Calculated properties

A neutral magnesium-on-indium antisite (Mg(In)) in SrMg5In2 [No. 71] (24-atom simulation cell, with respect to the elemental phases) was studied in DFT-HSE06 (remark: doubtful: it includes the strain energy of another functional's geometry), where its E_form equals 1.02 eV.